Computed values

Q: What does HSE06 give for Sn6AsP5 in Cm (remark: doubtful: it includes the strain energy of another functional's geometry)?
A: The alloy formation enthalpy from the C2/m parent compounds SnP and SnAs is 0.991 meV atom⁻¹.